Computed values

When the loss of one H atom from adsorbed HCOOH to the Mo(321) surface, leaving HCOO* and H*, at an iodine precoverage of 5.4 atoms per nm² (slab cell with a surface area of 1.11 nm²) is calculated with harmonic transition-state theory on optB88-vdW//rev-vdW-DF2 (remark: the same calculation in rev-vdW-DF2 missed its lab check on clean surfaces' barriers; any barrier to entering the layer is left out), the log10 of the reaction probability per collision from the gas (300 °C, if the layer doesn't block it) is -1.5.

When the Si-Ga pair (Si_Al–Ga_Al) in corundum (aluminum(III) oxide) (charge 0, spin 1/2, about C3 symmetry, nucleus: Al with 6 O at 1.84 to 2.01 Å, 3.31 Å from the atom with the most spin, mean of 3 alike) is calculated with r2SCAN on HSE06 geometries (remark: this charge is never the stable one; the isotropic part lacks core polarization), the isotropic ²⁷Al hyperfine coupling a is 5.83 MHz and the axial ²⁷Al hyperfine coupling b (A∥ = a + 2b) is 0.54 MHz.

When gallium(III) antimonide (GaSb) (F4̄3m) (one-dimensional strain normal to (110), laterally clamped) is calculated with GGA-PBEsol, the true tensile stress (at 18% tensile strain) is 9.93 GPa, the true tensile stress (at 21% tensile strain) is 10.4 GPa, the true tensile stress (at 24% tensile strain) is 10.7 GPa, the true tensile stress (at 27% tensile strain) is 10.8 GPa, the true tensile stress (at 30% tensile strain) is 10.6 GPa and the true tensile stress (at 33% tensile strain) is 10.2 GPa.

When the surface reaction MoCl₄* + Si* → MoCl₃* + SiCl* on the Si-terminated Mo₅Si₃(110) surface is calculated with harmonic transition-state theory on optB88-vdW//rev-vdW-DF2 (remark: the same calculation in rev-vdW-DF2 missed its lab check on barriers; a bond is so stretched that an adsorbate may be little more than its pieces; the barrier may be far too high, as the path may not begin at the reactant's lowest pose; the path may not begin at the reactant's pose), the log10 of the forward rate constant in s⁻¹ (200 °C, per site at unit coverages) is 6.8, the log10 of the forward rate constant in s⁻¹ (300 °C, per site at unit coverages) is 7.9 and the log10 of the forward rate constant in s⁻¹ (400 °C, per site at unit coverages) is 8.7.

When (V_N + F) near the interface of polar-oriented GaN with overlying Si₃N₄ (1.5 Å into amorphous Si₃N₄ from interface 1 (Ga face, (0001), of GaN)) is calculated with r2SCAN meta-GGA (remark: one site in one model; one charge is only metastable; the glass itself may hold the carrier; the defect moves or rebonds away from this site; the same calculation in HSE06 missed its lab check), the transition level above valence band of GaN (+1/0) is 0.54 eV.

When the reaction Zr* + 4 F* + 4 HBr(g) → Zr vacancy + ZrBr4(g) + 4 HF(g) at a top Zr atom (originally bonded to 6 F) on glassy ZrF₄ (1.39 nm² slab cell) is calculated with rev-vdW-DF2//r2SCAN+rVV10 (remark: r2SCAN+rVV10 missed its lab check on which materials etch; one site of one small amorphous model), the overall reaction energy per atom removed is 3.24 eV.

We ran HSE06 hybrid DFT on the S-Cd pair (S_N–Cd_Ga) in gallium mononitride (GaN) (charge +1, spin 1/2, about C1 symmetry, nucleus: N with 3 Ga at 1.90 to 1.92 Å and 1 Cd at 2.10 Å, 3.63 Å from the atom with the most spin) and found that its principal ¹⁴N hyperfine value (smallest in size) is -1.79 MHz, its principal ¹⁴N hyperfine value (middle in size) is -1.80 MHz, its principal ¹⁴N hyperfine value (largest in size) is 10.3 MHz and its core-polarization part of the isotropic ¹⁴N hyperfine coupling is -4.06 MHz.

We ran LAK on r2SCAN geometries on a Ga atom (bonded to 4 O; 3.48 Å from the defect) at an O vacancy with one H 2.8 Å away (charge -1; as H on metal; the missing O was bonded to 3 Ga; the metals nearest to the vacant site are Ga at 1.5 Å, Ga at 1.6 Å, Ga at 2.5 Å, Zn at 3.3 Å and Zn at 3.7 Å) in a-Ga-Zn-O (cation ratio Ga:Zn = 1:2) (remark: such values missed their lab check; a learned potential made the glass; metals trap two of the electrons, and in HSE06 such forms are almost never as stable as charge +1) and found that its quadrupole coupling C_Q of ⁷¹Ga is 11.0 MHz.

We ran HSE06 hybrid DFT on Mo substituting for Ga (Mo_Ga) in monoclinic gallium sesquioxide (charge +1, spin 1, on the Ga site with 6 O at a mean 2.00 Å, about C1 symmetry, nucleus: Ga with 6 O at 1.92 to 2.13 Å, 3.16 Å from the atom with the most spin) (remark: the isotropic part lacks core polarization) and found that its isotropic ⁶⁹Ga hyperfine coupling a is 47.3 MHz and its axial ⁶⁹Ga hyperfine coupling b (A∥ = a + 2b) is 1.24 MHz.

We ran LC-ωPBE-D3(BJ)/SMD//B3LYP-D4 with no outer waters on the aqueous conversion of [Fe(C2O4)(OH)(H2O)3]⁻ (octahedral, quintet, ligand bound by 2 carboxyl O) to [Fe(C2O4)(OH)(H2O)2]⁻ (trigonal bipyramidal, quintet, ligand bound by 2 carboxyl O) (balanced by liquid water; ligand, in any protonation state: oxalate) (remark: not checked against measurements) and found that its standard Gibbs energy change at 25 °C is -8.6 kJ/mol.

When polar orthorhombic (Pca21) ZrO2 with Ho on 6.25% of the cation sites and compensating vacancies on 1.56% of the O sites (stress-free, one quasi-random Zr30Ho2O63 cell, uniform polarization reversal with oxygen crossing the cation planes, through Pbcm) is calculated with HSE06 on r2SCAN+rVV10 geometries (remark: 4f levels left out), the calculated band gap (at the transition state) is 4.63 eV.

When the Mo_Al-O_i pair in aluminium (Al) (Fm3̄m) (supercell, N_sites = 108) is calculated with RPBE on rescaled r2SCAN geometries (remark: not checked against measurements; may not be converged with the k-mesh), the binding energy (of the most stable configuration found, positive if they attract) is 0.042 eV.

When S on C's site next to interstitial C in 4H-SiC (P63mc) (on the quasi-cubic site of C, net spin 1 μB at charge +3 and 0 μB at charge +2, in a metastable form at charge +2) is calculated with r2SCAN + one-dimensional multiphonon theory with HSE06 coupling (remark: the pair isn't bound at some charges; the repulsion is overstated; such values missed their lab check badly, and real capture can be far faster), the direct multiphonon capture cross-section at 300 K (hole capture at charge +2) is 3.3e-21 cm².

When an O atom (neighbours Zn at 1.96 Å (which has 4 O), Zn at 1.98 Å (4 O), Zn at 2.06 Å (5 O), In at 2.23 Å (6 O)) in a-In-Zn-O (cation ratio In:Zn = 1:5) (defect-free, melt-quenched sample 3, broadened by 1 eV, energy scale aligned to the experimental peak of ZnO) is calculated with r2SCAN with a full core hole (remark: not checked against measurements; a learned potential made the glass), the peak cross-section of the O K-edge absorption (1st of 2 peaks) is 0.90 Mb and the peak cross-section of the O K-edge absorption (2nd of 2 peaks) is 1.09 Mb.

When Ti on Al's site (2.3 Å into the amorphous Al2O3 from the electrode's outer plane; nearest its centre are Ti at 0.0 Å, O at 1.9 Å and O at 2.0 Å) in a stack of amorphous Al₂O₃ capacitor with Mo(110) electrodes and 6.2 excess O atoms per nm² is calculated with PBEsol on r2SCAN geometries (remark: atoms' shifts narrowly missed their lab check; one small model of the interface; the stack has a lower, rebuilt form; includes a wider rearrangement of the stack; atoms move off their sites), the initial-state Mo 3d binding-energy shift caused by the defect (one atom 3.4 Å from the defect's centre) is -0.09 eV, the initial-state O 1s binding-energy shift caused by the defect (one atom 3.5 Å from the defect's centre) is -0.18 eV and the initial-state Al 2p binding-energy shift caused by the defect (one atom 3.6 Å from the defect's centre) is -0.07 eV.

When the surface reaction Si₂H₆* → SiH₃SiH₂* + H* over NiSi(111) (Ni/Si termination) at a Me-amd coverage of 1.9 per nm² (1.54 nm² cell, Me-amd: N,N'-dimethylacetamidinate) is calculated with rev-vdW-DF2 (remark: not checked against measurements; an adsorbed state may be short-lived; the layer rearranges into a higher form than its reference, and a lower one may exist; the search may have missed a lower arrangement of the layer), the reaction energy (each species adsorbed separately) is -1.11 eV.

We ran r2SCAN meta-GGA on the Se-Re pair (Se_S–Re_Mo) in molybdenite (moly disulfide) (P6₃/mmc) (2H structure, lattice parameters fixed at measured values, net charge -1) and found that its Bader charge of S (one atom 2.4 Å from the defect's centre) is -0.61 e, its Bader charge of S (mean over 2 atoms 2.5 Å from the defect's centre) is -0.59 e, its Bader charge of Mo (one atom 2.6 Å from the defect's centre) is 1.23 e, its Bader charge of Mo (one atom 2.8 Å from the defect's centre) is 1.19 e, its Bader charge of S (mean over 2 atoms 3.3 Å from the defect's centre) is -0.62 e and its Bader charge of Mo (one atom 3.3 Å from the defect's centre) is 1.23 e.

We ran r2SCAN meta-GGA on BeSe (F-43m) (in tension along [111], other stresses relaxed) and found that its Young's modulus (at small strain) is 163 GPa.

We ran RPBE//rev-vdW-DF2 on HCOOH* dissociation into COOH* + H* on the Ru(0001) surface at an acac coverage of 2.5 nm⁻² (1.59 nm² cell, acac: acetylacetonate) (remark: any barrier to entering the layer is left out; the saddle is mainly another motion than the bond's breaking; the top lies below the separated reactants or products) and found that its energy of the transition state relative to the gas-phase reactant is 0.42 eV.

We ran r2SCAN+rVV10 on the etch step (*N)3Si(NH2) + HCl(g) → (*N)3SiCl + NH3(g) (HCl replacing NH2) on amorphous Si3N4 with 4.3 NH2 and 4.3 NH per nm² (at the Si that starts bonded to N at 1.73, N at 1.73, N at 1.79 and N at 1.79 Å, whose 1.73 Å bond breaks, 1.16 nm² cell) (remark: this method missed its lab check on barriers; a higher saddle may lie on the way; its edge-sharing tetrahedra may be unusually reactive; one patch of a glass that a learned potential made; one site of one small amorphous model; the saddle covers only a later part of the step; the saddle covers only part of the step; the surface is metastable, as it has a lower form) and found that its reverse barrier (from the adsorbed products) is 0.84 eV.

We ran PBEsol on HSE06 geometries on Ta substituting for Al (Ta_Al) in aluminium nitride (AlN) (charge +1, spin 1/2, about Cs symmetry, nucleus: Al with 4 N at 1.86 to 1.90 Å, 3.2 Å from the atom with the most spin, mean of 2 alike) and found that its net spin on the atom (in its Voronoi cell) is 0.009 electrons.

We ran ωB97X-D3(BJ) on Ta(NH₂)₂I₃ + NH₃ → Ta(NH₂)₃I₂ + HI (gas-phase protonolysis) and found that its Ta-N distance (new bond in the first product) is 1.99 Å, its Ta-N Mayer bond order (new bond in the first product) is 1.23, its Hirshfeld charge on the Ta in the first product is 0.64 e, its H-I distance (new bond in the second product) is 1.61 Å and its H-I Mayer bond order (new bond in the second product) is 0.99.

When Ir(100) with adsorbed cyclo-C(CH₂CH₃)(O)CHCHCHCH is calculated with rev-vdW-DF2, the net Bader charge on the adsorbate is -0.52 e, the work function change on adsorption (one adsorbate per 1.19 nm²) is -1.09 eV and the highest harmonic wavenumber of the adsorbate is 3080 cm-1.

When Mo in an interstitial position (Moᵢ) in tetragonal lead(II) titanate (P4mm) (chemical potentials referenced to the elemental phases) is calculated with HSE06 hybrid DFT (remark: a lower state may be missing; a hybrid suits this metal reservoir poorly; not checked against measurements), the formation energy with Fermi level at valence band top (charge 0) is 3.99 eV.